DFT results

DFT-r2SCAN run on diffusion of In along the Cu(111)–TaN(0001) coincidence boundary, with N-terminated WC-type TaN, 4:3 heterointerface supercell, azimuthal angle 30°, misfit strain of -0.6% and -0.6% accommodated in TaN (remark: this method missed its lab check; an idealized interface) finished: substitutional indium energy relative to the most stable indium state there = 0.00 eV, energy of the In_Cu–v_Cu pair above the most favourable In configuration there = 0.07 eV